Task: estimate the finite-field PBEsol result for those unreacted O-H bonds that were held in place (1 per cell) around the step O-H* + HfCl4 → O-HfCl3* + HCl on (001) facet of monoclinic HfO2 hydroxylated to 7.6 bridging OH sites per nm² (1.1 nm² cell) (remark: not checked against measurements; each bond is taken as a local mode).
Answer: summed infrared intensity of their stretches (before the step, field normal to the surface) 2 km/mol

Task: estimate the finite-field PBEsol result for those unreacted N-H bonds that were held in place (17 per cell) around the step N-H* + N-HfCl3* → (N)2HfCl2* + HCl (earlier: HfCl4 binds at N-H and loses Cl as HCl) on β-Si3N4(0001) with surface densities of 6.0 nm⁻² for NH2 and 6.0 nm⁻² for NH (1.5 nm² cell) (remark: not checked against measurements; another conformer than in r2SCAN+rVV10; each bond is taken as a local mode).
Answer: summed infrared intensity of their stretches (before the step, field normal to the surface) 127 km/mol

Task: estimate the finite-field PBEsol result for those unreacted Ge-H bonds that were held in place (3 per cell) around the step O-H* + HfCl4 → O-HfCl3* + HCl on Si0.5Ge0.5(100), dimers OH-terminated on Si and H-terminated on Ge, alternating sides along the row (1.2 nm² cell) (remark: not checked against measurements; one random arrangement of the alloy; each bond is taken as a local mode).
Answer: summed infrared intensity of their stretches (before the step, field normal to the surface) 86 km/mol

Task: estimate the finite-field PBEsol result for those unreacted O-H bonds that were held in place (3 per cell) around the step O-H* + O-SiH3* → (O)2SiH2* + H2 (earlier: SiH3(NiPr2) binds at O-H and loses NiPr2 as HNiPr2) on a-SiO2 terminated by OH at an areal density of 4.1 nm⁻² (1.5 nm² cell) (remark: not checked against measurements; one small patch, and a learned potential made the glass; each bond is taken as a local mode).
Answer: summed infrared intensity of their stretches (before the step, field normal to the surface) 64 km/mol

Task: estimate the finite-field PBEsol result for those unreacted N-H bonds that were held in place (5 per cell) around the step N-H* + MoO2Cl2 → N-MoO2Cl* + HCl on TiN(111), with a full layer of NH in the places of the next N (0.9 nm² cell) (remark: not checked against measurements; an idealized termination; the product may have lower forms; each bond is taken as a local mode).
Answer: summed infrared intensity of their stretches (after the step, field normal to the surface) 18 km/mol